When ThTl2Te3 (C2/m) is calculated with HSE06, the calculated min. direct gap is 2.18 eV and the calculated electronic band gap Eg with SOC included is 1.60 eV.
We ran HSE06 on ScInSe2 (R-3m) and found that its calculated min. direct gap is 1.52 eV and its calculated electronic band gap Eg with SOC included is 0.51 eV.
We ran HSE06 on SnCdAg2Te3Se (Cm) and found that its calculated min. direct gap is 0.57 eV.
When Cs3OCl (Pnma) is calculated with HSE06, the calculated min. direct gap is 3.08 eV.